DFT results

Compound	Space group	System	Theory	Remark	Result
monoclinic zirconia	P21/c, #14	Bi dopant on a Zr site (Bi_Zr)	DD-RSH-CAM	this method missed its lab check	max. stable charge state q 1 e; lowest stable charge state -1 e
alpha-alumina	R-3c, #167	Na dopant on an Al site (Na_Al)	DD-RSH-CAM	a further charge may be stable	max. stable charge state q 0.00 e; lowest stable charge state -2 e
zinc-blende Ge0.5Si0.5	F-43m, #216	Ta interstitial (Ta_i)	r2SCAN with HSE06 band edges	a lower state may be missing; a charge may not be stable	max. stable charge state q 2 e
hexagonal boron nitride	-	Li interstitial (Li_i)	r2SCAN+rVV10 with HSE06 band edges	a lower state may be missing; a further charge may be stable	max. stable charge state q 1 e; lowest stable charge state 0.00 e
GeSi3	P-4m2	Ag on Si's site, an ordered alloy, on the 2g site with 2 Si + 2 Ge neighbours at a mean 2.38 Å	hybrid DFT (HSE06)	this method missed its lab check	max. stable charge state q 1 e; lowest stable charge state -1 e
InAl7N8	Cm	Fe on In's site, an ordered alloy	DD-RSH-CAM	this method missed its lab check	max. stable charge state q 1 e; lowest stable charge state -1 e
gallium antimonide (GaSb)	-	Ru dopant on a Ga site (Ru_Ga)	r2SCAN+rVV10 with HSE06 band edges	-	max. stable charge state q 1 e
anatase titanium dioxide	I41/amd, #141	Rh dopant on a Ti site (Rh_Ti)	hybrid DFT (HSE06)	the carriers may be the host's own; a charge may not be stable; a further charge may be stable	max. stable charge state q 3 e
2H-WS2	P63/mmc	interstitial Au	DD-RSH-CAM	a lower state may be missing; this method missed its lab check	max. stable charge state q 1 e; lowest stable charge state -1 e
hexagonal lanthanum oxide	P-3m1, #164	Pd interstitial (Pd_i)	DD-RSH-CAM	a further charge may be stable; a lower state may be missing; this method missed its lab check	max. stable charge state q 4 e; lowest stable charge state 0.00 e
B-tantalum pentoxide	-	As interstitial (As_i)	hybrid DFT (HSE06)	a lower state may be missing; a further charge may be stable; this method missed its lab check	max. stable charge state q 5 e
beta-gallium oxide	C2/m, #12	Sb dopant on a Ga site (Sb_Ga), on the 4i site with 6 O neighbours at a mean 2.00 Å	hybrid DFT (HSE06)	a further charge may be stable	max. stable charge state q 2 e; lowest stable charge state 0.00 e
1T-hafnium disulfide	P-3m1, #164	Ga dopant on a Hf site (Ga_Hf)	DD-RSH-CAM	this method missed its lab check	max. stable charge state q 1 e; lowest stable charge state -1 e
2H-tungsten diselenide	-	Fe dopant on a W site (Fe_W)	r2SCAN+rVV10 with HSE06 band edges	a further charge may be stable; this method missed its lab check	max. stable charge state q 1 e
ordered inverse spinel zinc orthostannate	P4122, #91	La dopant on a Zn site (La_Zn), on the 4c site with 4 O neighbours at a mean 1.99 Å	r2SCAN with HSE06 band edges	a further charge may be stable; this method missed its lab check	max. stable charge state q 1 e; lowest stable charge state 0.00 e
cadmium telluride (CdTe)	-	Cu dopant on a Cd site (Cu_Cd)	DD-RSH-CAM	a further charge may be stable; this method missed its lab check	max. stable charge state q 0.00 e; lowest stable charge state -1 e
α-quartz SiO2	P3221	As on O's site	DD-RSH-CAM	the carriers may be the host's own; a charge may not be stable; this method missed its lab check	max. stable charge state q 5 e
ordered Ga0.125Al0.875N	Cm, #8	O dopant on a N site (O_N), an ordered alloy, on the 4b site with 3 Al + 1 Ga neighbours at a mean 1.90 Å	DD-RSH-CAM	a lower state may be missing; this method missed its lab check	max. stable charge state q 1 e; lowest stable charge state -1 e
V_W in free-standing monolayer 2H-WTe2	-	-	hybrid DFT (HSE06)	-	upper limit of the stable charge-state range 1 e; most negative stable charge state -1 e
cassiterite (tin dioxide)	-	Zn interstitial (Zn_i)	DD-RSH-CAM	a further charge may be stable; a lower state may be missing; this method missed its lab check	max. stable charge state q 2 e; lowest stable charge state 0.00 e
wurtzite AlN	P63mc	Pd on Al's site	DD-RSH-CAM	-	max. stable charge state q 2 e; lowest stable charge state -3 e
zinc-blende InAs	F-43m	Rh on In's site	hybrid DFT (HSE06)	a lower state may be missing; this method missed its lab check	max. stable charge state q 1 e; lowest stable charge state 0.00 e
c-boron phosphide	-	La dopant on a B site (La_B)	DD-RSH-CAM	-	max. stable charge state q 1 e; lowest stable charge state 0.00 e
ordered PbZr0.5Ti0.5O3	R3m, #160	As dopant on a Zr site (As_Zr)	DD-RSH-CAM	this method missed its lab check	max. stable charge state q 1 e; lowest stable charge state -1 e
rhombohedral LaAlO3	R-3c	Sn on La's site	DD-RSH-CAM	this method missed its lab check	max. stable charge state q 1 e; lowest stable charge state -1 e
sinoite (disilicon dinitride oxide)	-	Cr dopant on a Si site (Cr_Si)	r2SCAN with HSE06 band edges	a charge may not be stable; a further charge may be stable; the carriers may be the host's own; this method missed its lab check	max. stable charge state q 2 e; lowest stable charge state -4 e
β-silicon nitride	-	Ga dopant on a Si site (Ga_Si)	r2SCAN with HSE06 band edges	this method missed its lab check	max. stable charge state q 0.00 e; lowest stable charge state -1 e
silicon (Si)	-	Re on a lattice site (Re_Si)	r2SCAN with HSE06 band edges	-	max. stable charge state q 1 e; lowest stable charge state -1 e
2H-molybdenum disulfide	P63/mmc, #194	Ru interstitial (Ru_i)	r2SCAN+rVV10 with HSE06 band edges	a lower state may be missing; a further charge may be stable	max. stable charge state q 2 e
4H-silicon carbide	-	Y dopant on a Si site (Y_Si), on the 2a site with 4 C neighbours at a mean 1.88 Å	r2SCAN with HSE06 band edges	this method missed its lab check	max. stable charge state q 1 e; lowest stable charge state -1 e
cubic strontium titanate	Pm-3m, #221	Y dopant on a Ti site (Y_Ti)	r2SCAN with HSE06 band edges	a further charge may be stable; this method missed its lab check	max. stable charge state q 0.00 e; lowest stable charge state -1 e
alpha-antimony telluride	-	Ta interstitial (Ta_i)	hybrid DFT (HSE06)	a lower state may be missing; a charge may not be stable; a further charge may be stable; this method missed its lab check	max. stable charge state q 3 e; lowest stable charge state -1 e